Calculated properties

| crystal | system | functional | remark | barrier to hop into a neighbouring Nb vacancy [eV] |
|---|---|---|---|---|
| Ge substituted at the Nb position in non-crystalline NbN | mean over sites | RPBE on r2SCAN geometries | not checked against measurements; a learned potential made the glass; other atoms move most in some hops; some hops don't start from their lowest state; sites were chosen for an easy hop of the host's atom | 0.53 |